Computed values

| Compound | Space group | Functional | VB1–VB2 splitting [eV] |
|---|---|---|---|
| sodium lanthanum sulfide | #166 | r2SCAN+rVV10 | 0.02 |